DFT results

Task: estimate the r²SCAN result for BaO6SrTiZr (No. 25) ((001) in-plane biaxial strain of +4.5%).
Answer: ε_⊥ (normal to the (001) plane) -2.990 %

Task: estimate the PBEsol result for intermetallic Mg3Ag13 (No. 99) ((001) in-plane biaxial strain of -2%).
Answer: ε_⊥ (normal to the (001) plane) 2.603 %

Task: estimate the PBEsol result for Mg2N4SiSn (No. 82) ((001) in-plane biaxial strain of -2%).
Answer: ε_⊥ (normal to the (001) plane) 2.702 %

Task: estimate the r2SCAN+D3(BJ) result for WSe3 (tungsten selenide) (No. 130) ((001) in-plane biaxial strain of -1.5%).
Answer: ε_⊥ (normal to the (001) plane) 1.691 %

Q: What does LDA give for intermetallic Fe2Co5 (No. 139) ((001) in-plane biaxial strain of -1.5%) (remark: doubtful)?
A: The ε_⊥ (normal to the (001) plane) is 1.311 %.

Q: What does PBE give for NaLiCl2 (sodium lithium chloride) (No. 123) ((001) in-plane biaxial strain of -1.5%)?
A: The ε_⊥ (normal to the (001) plane) is 0.955 %.

Q: What does PBEsol give for Li4ZrTiSi2O10 (P4mm) (+1.2% biaxial strain in the (001) plane)?
A: The ε_⊥ (normal to the (001) plane) is -1.609 %.

Q: What does PBEsol give for HfZrO4 (hafnium zirconium oxide) (No. 88) ((001) in-plane biaxial strain of +3%)?
A: The ε_⊥ (normal to the (001) plane) is -1.044 %.

Task: estimate the PBEsol result for intermetallic Hf2Au (No. 139) ((001) in-plane biaxial strain of -1.5%).
Answer: ε_⊥ (normal to the (001) plane) 1.971 %

Task: estimate the PBEsol result for Pb4SnSe5 (I4/mmm) (+0.8% biaxial strain in the (001) plane).
Answer: ε_⊥ (normal to the (001) plane) -0.129 %

Task: estimate the PBEsol result for FH2In (No. 123) ((001) in-plane biaxial strain of -1.5%).
Answer: ε_⊥ (normal to the (001) plane) 0.128 %

Task: estimate the PBEsol result for intermetallic Mn3Co3Sn2 (No. 115) ((001) in-plane biaxial strain of -2.4%).
Answer: ε_⊥ (normal to the (001) plane) 2.642 %